Simulation summary

rubidium potassium vanadium chloride RbKV2Cl8 in R-3 / r2SCAN+U+rVV10 / E_form: -1.70 eV per atom
Sc2V2C3 in C2/m / DFT-r2SCAN / E_form: -0.67 eV per atom
intermetallic CaMgIn6 in P-6m2 / DFT-r2SCAN / E_form: -0.20 eV per atom
KCu4AsS4 in P2_1 / DFT-r2SCAN / E_form: -0.47 eV per atom